Simulation summary

## tetragonal MgZnTe₂ (magnesium zinc telluride) in P-4m2, #115
r²SCAN+rVV10 results
average volume per atom: 30.7 A^3/atom

## monoclinic Ge₂ICl₃ in P2₁/m, #11
r²SCAN+rVV10 results
computed Kane energy at the minimum direct band gap: 0.00 eV

## Au2O3 in Fdd2
DD-r²SCANH with spin-orbit coupling results
Eg^dir − Eg (DD-r2SCANH): 0.24 eV

## cubic cesium silver indium chloride
HSE06 results
computed band gap: 2.59 eV

## Li3F2 in P-3m1
PBE results
average volume per atom: 10.7 A^3/atom

## tetragonal intermetallic LuPt₂Au in P4/mmm, #123
PBEsol results
bulk resistivity at room temperature: 13.8 μΩ-cm

## orthorhombic Rb₄MgZnO₄ (rubidium magnesium zinc oxide) in I222, #23
HSE06 results
computed direct band gap: 3.86 eV
calculated density: 4.31 g/cc

## rhombohedral KNaSc₂O₄ (potassium sodium scandium oxide) in R-3m, #166
PBEsol results
calculated density: 3.59 g/cc

## Ba2HfPoO6 in C2/m
PBEsol results
magnetization M: 0.00 μB per atom

## rhombohedral Li₂CaTeI₂ in R3m, #160
HSE06 results
computed direct band gap: 4.22 eV

## orthorhombic Cs₂PtSe₂ (cesium platinum selenide) in Immm, #71
r²SCAN results
ion-clamped dielectric constant (r²SCAN): 5.65

## trigonal KAg₃S₂ (potassium silver sulfide) in P-3m1, #164
r²SCAN+rVV10 results
average electron effective mass: 0.39 m_e